monoclinic FePd4Co2Pt2 [C2/m] by HSE06 → density of states within about 0.4 eV of the Fermi level 0.367 states/eV per atom, spin polarisation near the Fermi level -42.25 %, largest spin moment on one atom 3.659 μB
cubic MgYNiCu [F-43m] by HSE06 → density of states within about 0.4 eV of the Fermi level 0.548 states/eV per atom